Computed values

the reaction cyclo[C(CH)CHCHCHCH]* → CHCHCHCHCCH* on Hf/N-terminated HfN(100) / rev-vdW-DF2 / breaking C–C bond length in the transition state: 2.25 Å / modulus of the imaginary harmonic frequency of the transition structure on a rigid slab: 248 cm-1 / q_Bader(ads) at the TS: -1.84 e / ZPE correction to the forward barrier: -0.13 eV
decomposition of adsorbed CH3CO to adsorbed CH3 and adsorbed CO on Rh(111) with 11.9 preadsorbed O atoms per nm², surface cell area 1.01 nm² / rev-vdW-DF2 / breaking C–C bond length in the transition state: 1.99 Å / modulus of the imaginary harmonic frequency of the transition structure on a rigid slab: 363 cm-1 / q_Bader(ads) at the TS: 0.08 e / ZPE correction to the forward barrier: -0.05 eV